First-principles data

| crystal | system | method | remark | result |
|---|---|---|---|---|
| amorphous-phase InGaZnO4 | In atom (bonded to 5 O; to 6 O without the defect; 2.87 Å from the defect) at interstitial H (charge -1; as H on metal; nearest metals Zn at 1.7 Å, In at 1.9 Å, Zn at 2.7 Å, In at 2.9 Å and Ga at 3.3 Å) | HSE06 on r²SCAN geometries | such values missed their lab check, which had only other elements; a learned potential made the glass; usually not the lowest form at this charge; includes a lasting rearrangement of the glass | ¹¹⁵In quadrupolar coupling constant C_Q 134 MHz |
| NiCl2(10-14) with a single NiCl2 unit added | reaction Ni(NH3)* + NH3(g) → Ni(NH3)2* at the added Ni atom (originally bonded to 4 Cl), 1.44 nm^2 surface supercell | HSE06-D3(BJ)//r²SCAN+rVV10 | not checked against measurements | reaction energy of the ligand's uptake -1.20 eV |